Simulation summary

alpha-SnO (space group P4/nmm, #129), indium–vacancy complex ($\mathrm{In_{Sn}}$–$\mathrm{V_{O}}$), charge -1, atom: Sn with 3 O at 2.24 to 2.29 Å, 2.1 Å from the defect | PBEsol ΔSCF on r2SCAN geometries (remark: such values missed their lab check, which had only other elements; less sure, as charge may have moved towards the hole) | Sn 3d core-level shift (CLS) referenced to the ideal bulk crystal: -0.65 eV